Computed values

* an extra Nb atom in amorphous Ta39Al14N47, relaxed from the largest voids, mean over sites: PBEsol on r2SCAN geometries (remark: not checked against measurements; a learned potential made the glass) solution energy relative to bulk Nb 0.63 eV
* vanadium nitride (P-6m2), palladium-for-nitrogen substitution: RPBE on r2SCAN geometries (remark: not checked against measurements) Pd impurity formation energy, referenced to bulk Pd and N2 8.83 eV
* an extra K atom in amorphous Ta75Si25, relaxed from the largest voids, mean over sites: RPBE on r2SCAN geometries (remark: not checked against measurements; a learned potential made the glass) solution energy relative to bulk K 6.38 eV
* one Sc interstitial in carbon-doped oxide (SiCOH) with a methyl-to-Si ratio of 1/3, charge state +2, EF at midgap, averaged over the lowest-energy site of each cell: PBEsol on r2SCAN geometries (remark: not checked against measurements; the glass is a bond-switching model) solution energy relative to bulk Sc 0.96 eV, dissolution energy with respect to a free Sc atom -3.57 eV